Calculated properties

O diffusion along the Σ5 (210)[001] symmetric tilt grain boundary in bcc Mo was studied in PBEsol (remark: the same calculation in r2SCAN missed its lab check), where its activation energy including any defect formation (along [001]) equals 0.78 eV and its activation energy including any defect formation (along [1-20]) equals 1.69 eV.

Mo self-diffusion along the coincidence interface of Mo(001) with TiN(001) (lattices matched 8:9 by surface cells, in-plane rotation 45°, TiN lattice strained to fit by -0.7% and -0.7%) was studied in r2SCAN (remark: this method missed its lab check; an idealized interface), where its activation energy including any defect formation (along [010]) equals 2.13 eV, its activation energy including any defect formation (along [-100]) equals 2.13 eV and its activation energy in the easiest direction minus the bulk's equals -2.28 eV.

Within r2SCAN, C in fcc Rh: grain-boundary diffusion, Σ9 (221)[1-10] symmetric tilt (remark: this method missed its lab check) is found to have an activation energy including any defect formation (along [1-10]) of 0.47 eV, an activation energy including any defect formation (along [11-4]) of 1.82 eV, an activation energy in the easiest direction minus the bulk's of -1.14 eV and an activation energy in the easiest direction minus the bulk's, plus the segregation energy of -1.78 eV.

Fe in fcc Cu: grain-boundary diffusion, Σ9 (221)[1-10] symmetric tilt was studied in RPBE (remark: the same calculation in r2SCAN missed its lab check), where its activation energy including any defect formation (along [1-10]) equals 0.94 eV, its activation energy including any defect formation (along [11-4]) equals 0.96 eV, its activation energy in the easiest direction minus the bulk's equals -0.82 eV and its activation energy in the easiest direction minus the bulk's, plus the segregation energy equals -0.85 eV.

Within PBEsol, grain boundary diffusion of Ge along the Σ5 (310)[001] symmetric tilt grain boundary in fcc Au (remark: the same calculation in r2SCAN missed its lab check) is found to have an activation energy including any defect formation (along [1-30]) of 0.89 eV.

Within r2SCAN, grain boundary diffusion of F along the Σ5 (210)[001] symmetric tilt grain boundary in fcc Al (remark: this method missed its lab check) is found to have an activation energy including any defect formation (along [001]) of 0.44 eV, an activation energy including any defect formation (along [1-20]) of 0.59 eV, an activation energy in the easiest direction minus the bulk's of -0.42 eV and an activation energy in the easiest direction minus the bulk's, plus the segregation energy of -1.20 eV.

S diffusion along the coincidence interface of Cu(111) with β-Si3N4(0001) (lattices matched 9:1 by surface cells, in-plane rotation 0°, Si3N4 lattice strained to fit by -0.3% and -0.3%) was studied in r2SCAN (remark: this method missed its lab check; an idealized interface; may depend on the cell's width), where its activation energy including any defect formation (along [-101]) equals 1.50 eV, its activation energy including any defect formation (along [1-21]) equals 1.50 eV, its activation energy in the easiest direction minus the bulk's equals 0.03 eV and its activation energy in the easiest direction minus the bulk's, plus the segregation energy equals -0.92 eV.

Within r2SCAN, self-diffusion along the (310)[001] Σ5 symmetric tilt grain boundary of fcc Ag (remark: this method missed its lab check) is found to have an activation energy including any defect formation (along [001]) of 0.46 eV, an activation energy including any defect formation (along [1-30]) of 0.67 eV and an activation energy in the easiest direction minus the bulk's of -0.99 eV.